Simulation summary

Compound; Case; Method; Remark; Result
thermal ALD of Mo2N on Mo/N-terminated β-Mo2N(001) from Mo(N(CH3)2)4, then (CH3)3CNH2; doses: 10 Pa for 2 s then 100 Pa for 10 s, with 5 s purges; a mean-field microkinetic model on r²SCAN+rVV10//rev-vdW-DF2 (worse than guessing on published processes); "this model missed its lab check; the model lacks some of a nitride's states, so a lack of growth may be false; the model has no sink for the precursor's carbon, so any that stays limits growth; saturation is unsure, as dense layers rebuild the surface; no growth of Mo2N, with solid C favoured; that may be false, as this functional puts deposition too far uphill"; "net number of Mo atoms deposited per unit area per cycle at 400 °C 0.00 atoms/nm²; net number of N atoms deposited per unit area per cycle at 400 °C 0.00 atoms/nm²"
thermal ALD, film: Mo5Si3, starting surface: Mo5Si3(110), Si-terminated, pulse sequence: Mo(C6H6)2, Si2Cl6, H2; doses: 10 Pa for 2 s then 100 Pa for 10 s then 100 Pa for 10 s, with 5 s purges; a mean-field microkinetic model on optB88-vdW//rev-vdW-DF2 (worse than guessing on published processes); "this model missed its lab check; the model has no sink for the precursor's carbon, so any that stays limits growth; no growth of Mo5Si3; that may be false, as this functional puts deposition too far uphill; the lack of growth may be false, as a ligand can't leave in the model"; "net number of Mo atoms deposited per unit area per cycle at 100 °C 0.00 atoms/nm²; net number of Si atoms deposited per unit area per cycle at 100 °C 0.00 atoms/nm²; net number of Mo atoms deposited per unit area per cycle at 200 °C 0.00 atoms/nm²; net number of Si atoms deposited per unit area per cycle at 200 °C 0.00 atoms/nm²; net number of Mo atoms deposited per unit area per cycle at 300 °C 0.00 atoms/nm²; net number of Si atoms deposited per unit area per cycle at 300 °C 0.00 atoms/nm²"
thermal ALD of MoSi2 on Mo/Si-terminated tetragonal MoSi2(110) from MoI4, then SiH4; doses: 10 Pa for 2 s then 100 Pa for 10 s, with 5 s purges; a mean-field microkinetic model on rev-vdW-DF2 (worse than guessing on published processes); "this model missed its lab check; growth from the precursor alone may be false; by-products leave only because the model's crowding weakens their binding; unlimited, CVD-like growth from an endless supply of gas; the outcome rests on a by-product's vapour pressure, which is very unsure"; "net number of Mo atoms deposited per unit area per cycle at 400 °C 2.2 atoms/nm²; net number of Si atoms deposited per unit area per cycle at 400 °C 4.3 atoms/nm²"
Mo growth on Mo(111) by thermal ALD, half-cycle A: MoOCl4, half-cycle B: H2; doses: 10 Pa for 2 s then 100 Pa for 10 s, with 5 s purges; a mean-field microkinetic model on optB88-vdW//rev-vdW-DF2 (worse than guessing on published processes); "this model missed its lab check; a real surface may go on oxidising; etching; that may be false, as this functional puts deposition too far uphill"; "net number of Mo atoms deposited per unit area per cycle at 200 °C -0.92 atoms/nm²; net number of Mo atoms deposited per unit area per cycle at 300 °C -0.57 atoms/nm²; net number of Mo atoms deposited per unit area per cycle at 400 °C -28 atoms/nm²"